mBJ run on SrAl2HfO6 (R32), at 8 GPa finished: electron band mass = 0.88 mₑ
r2SCAN+D3(BJ) run on PbCdSSe (R3m) finished: electron band mass = 0.22 mₑ
PBE+D3 run on MgZn5O6 (Cm) finished: electron band mass = 0.20 mₑ
DFT-PBEsol run on cubic perovskite yttrium orthoaluminate (Pm-3m), at a pressure of 7.5 GPa finished: electron band mass = 0.44 mₑ
DFT-PBE run on Sc7GaN8 (P2/m) (remark: doubtful: the gap is so narrow that the bands may be inverted) finished: electron band mass = 0.22 mₑ
DFT-PBE run on zinc aluminate spinel (Fd-3m), (001) plane strained biaxially by -3% finished: electron band mass = 0.35 mₑ
DFT (LDA) run on GeBi3SbTe7 (P3m1) (remark: doubtful: the gap is so narrow that the bands may be inverted) finished: electron band mass = 0.11 mₑ
DFT-PBEsol run on GeSi4C5 (R3m) finished: electron band mass = 0.32 mₑ
DFT-PBE run on ZrO2 (Pca21), -3.6% biaxial strain in the (100) plane finished: electron band mass = 1.09 mₑ
PBEsol+U run on ScBi2FeO6 (R3) (remark: doubtful) finished: electron band mass = 2.49 mₑ
DFT-PBE run on Sb2S3, sheet, +1.6% biaxial strain in its plane finished: electron band mass = 0.22 mₑ
WC run on InSbSeTe2, 2D sheet finished: electron band mass = 0.28 mₑ
DFT-r2SCAN run on Na2GeO3 (Cmc21) finished: electron band mass = 0.43 mₑ
DFT-r2SCAN run on ScIn2AlO6 (P-6m2) finished: electron band mass = 0.30 mₑ
DFT-PBEsol run on w-aluminum nitride, (10-10) plane strained biaxially by -1.6% finished: electron band mass = 0.31 mₑ
DFT (LDA) run on yttrium tantalate (P-4m2) (remark: doubtful) finished: electron band mass = 0.63 mₑ
DFT-PBEsol run on Mg2Sn2GeO8 (C2/m) finished: electron band mass = 0.29 mₑ
DFT-PBEsol run on Cs4TiSnCl12 (P4/mmm), at a pressure of 1 GPa finished: electron band mass = 2.79 mₑ
DFT (LDA) run on GeSiO4 (Pc), +1.5% biaxial strain in the (001) plane finished: electron band mass = 0.53 mₑ
WC run on HfZrS4, 2D sheet, biaxial strain ε∥ = +1.5% (remark: doubtful) finished: electron band mass = 0.55 mₑ
DFT-PBE run on Sr2ZrSnO6 (I4/m) finished: electron band mass = 0.47 mₑ
optB88-vdW run on Li2TiO3 (C2/c), -2.4% biaxial strain in the (001) plane finished: electron band mass = 1.01 mₑ
vdW-DF-C09 run on InGa7P5As3 (Cm) finished: electron band mass = 0.06 mₑ
DFT-PBEsol run on YAuOS (P3m1) (remark: doubtful: the gap is so narrow that the bands may be inverted) finished: electron band mass = 0.22 mₑ
SCAN run on HfPtS4 (P2/m) finished: electron band mass = 0.44 mₑ
DFT-PBE run on Al3AsSb2 (P3m1) finished: electron band mass = 0.19 mₑ
revPBE+D3(BJ) run on anti-K2NiF4-type Sr4P2O, (001) plane strained biaxially by +3% finished: electron band mass = 0.32 mₑ
optB88-vdW run on TiSi3O8 (P3m1), +4.5% (10-10) biaxial strain, out-of-plane dimension fixed (remark: doubtful) finished: electron band mass = 5.26 mₑ
AM05 run on HfSi5N8 (Pm) finished: electron band mass = 0.92 mₑ
DFT (LDA) run on ZnBe2N2 (P-3m1) (remark: doubtful) finished: electron band mass = 0.35 mₑ
DFT-r2SCAN run on Zr3GeO8 (Pmmm) finished: electron band mass = 0.39 mₑ
DFT-r2SCAN run on rutile GeO2 (P42/mnm) finished: electron band mass = 0.25 mₑ